an N vacancy near the interface of SiO2 on GaN(1-100) (0.5 Å into the GaN from interface 1) was studied in TASK (remark: one site in one model; one charge is only metastable; the same calculation in HSE06 missed its lab check), where its thermodynamic charge transition level ε(-1/-2) referenced to the GaN valence band maximum equals 3.77 eV and its thermodynamic charge transition level ε(-2/-3) referenced to the GaN valence band maximum equals 4.37 eV.
Within TASK, H_i near the Si3N4/GaN(1-100) interface (3.4 Å from interface 2 in a-Si3N4, bonded to 1 N for q = +1 and to 1 Si for q = -1) (remark: one site in one model; one charge is only metastable; not converged with the cell's size; the same calculation in HSE06 missed its lab check) is found to have a thermodynamic charge transition level ε(+1/-1) referenced to the GaN valence band maximum of 3.28 eV.
Within r²SCAN, H_i near the Al2SiO5/GaN(0001) interface (depth 1.8 Å in amorphous Al2SiO5 from interface 1 (Ga-polar (0001) GaN/a-Al2SiO5), q = +1: bonded to 1 O, q = -1: bonded to 1 Si) (remark: one site in one model; one charge is only metastable; the H stays a proton, with its electrons on the stack's own atoms; its depth differs with its charge; the same calculation in HSE06 missed its lab check) is found to have a thermodynamic charge transition level ε(+1/0) referenced to the GaN valence band maximum of 3.93 eV.
H_i near the HfO2/GaN(0001) interface (2.4 Å inside GaN from interface 2, where its N face (000-1) meets HfO2, charge +1 geometry bonded to 1 N, charge -1 geometry bonded to 3 Ga) was studied in HISS (remark: one site in one model; a metastable level in HSE06; the same calculation in HSE06 missed its lab check), where its thermodynamic charge transition level ε(0/-1) referenced to the GaN valence band maximum equals 1.83 eV.
Ga vacancy near the pseudomorphic Al0.25Ga0.75N/GaN(0001) interface (1.0 Å inside Al0.25Ga0.75N, measured from interface 2 with the N-polar (000-1) face of GaN, bonded to 4 N) was studied in TASK (remark: one site in one model; one charge is only metastable; the defect moves or rebonds away from this site; not converged with the cell's size; the same calculation in HSE06 missed its lab check), where its thermodynamic charge transition level ε(+4/+3) referenced to the GaN valence band maximum equals -0.52 eV.